one Mn adatom on O/W(110) (θ_O = 0.5 ML, 2×1 order, O in threefold hollows), incl. any reaction with the surface by RPBE (remark: the same calculation in r2SCAN+rVV10 missed its lab check; it reacts with the surface, and a lower structure may well be missing) → E$_{b}$ = E$_{slab}$ + E$_{atom}$ − E$_{slab}$+atom 2.17 eV
single Mg atom adsorbed on Al(111), unreacted with the surface by PBEsol (remark: the same calculation in r2SCAN+rVV10 missed its lab check) → E$_{b}$ = E$_{slab}$ + E$_{atom}$ − E$_{slab}$+atom 1.20 eV